CaScCu2Ge2 (P-3m1) by r2SCAN -> volume 18.2 Å³ per atom
Sc6TaO12 (R-3, no. 148) by HSE03 -> calculated band gap 0.00 eV
CdHg2In3Sb3S3 (Cm, no. 8) by PBEsol -> transverse speed of sound in a polycrystal 1.664 km/s, elastic Debye temperature 178.8 K
Au2HgSnSeTe3 (Cm, no. 8) by MACE-MPA-0 (machine-learned potential) -> volume 33.2 Å³ per atom
NiGe (P4/nmm), -4.5% biaxial strain in the (110) plane, other dimensions held by HSE06 -> lowest optical phonon at the zone centre (negative if imaginary) 126.6 cm⁻¹
Ge2Si (Fm-3m, no. 225) by HISS -> calculated band gap 0.00 eV
SrMgAg2Ga2 (P-3m1, no. 164) by PET-OMAD-S (machine-learned potential) -> bulk modulus 53 GPa
K2BaMgP2 (P-4m2, no. 115) by PBEsol -> hole mass (harmonic mean over directions) 2.611 m_e
VIrCo (P6_3/mmc, no. 194) by HSE06 -> energy of formation -0.20 eV per atom
LaPdAu2 (R3m) by SevenNet-l3i5 (machine-learned potential) -> elastic constant C44 13.69 GPa, Poisson's ratio (Hill average) 0.418, longitudinal speed of sound in a polycrystal 2.906 km/s, transverse speed of sound in a polycrystal 1.089 km/s, elastic Debye temperature 129.8 K
ZnSn3O4 (Pmm2, no. 25) by r2SCAN+rVV10 (remark: without LO-TO splitting) -> top optical phonon 572 cm⁻¹
La2Hf2O7 (lanthanum hafnium oxide) (C2/m, no. 12) by r2SCAN -> highest zone-centre vibration of the computed cell 797.9 cm⁻¹